Computed values

Formula; System; Functional; Remark; Result
interstitial H in non-crystalline InGaZnO₄; 168-atom sample no. 3; DFT-r2SCAN; "a learned potential made the glass; not checked against measurements"; "average site energy over all O sites, referenced to the lowest-energy configuration found, q = +1 0.99 eV; energy standard deviation across all O sites, charge +1 0.38 eV"
Ru(2,4-pentanedionate)3 surface species on (10-11)-oriented ruthenium; acac: acetylacetonate; r²SCAN+rVV10//rev-vdW-DF2; "the same calculation in rev-vdW-DF2 missed its lab check; close to its periodic image, so may depend on the cell's size"; "ΔE_ads (negative for stable adsorption) -6.45 eV; formation energy ΔEf with respect to solid ruthenium and gaseous CH₄, H₂O and H₂ 12.46 eV"